Calculated properties

[MACE-MPA-0 (machine-learned potential)] antiperovskite Ca3SnO: isotropic aggregate VP = 5.723 km/s, aggregate shear-wave velocity VS = 3.480 km/s, Debye temperature from elastic constants = 402.0 K
[PBE] Fe2PtPd in #47: magnetic moment per atom = 1.63 μB/atom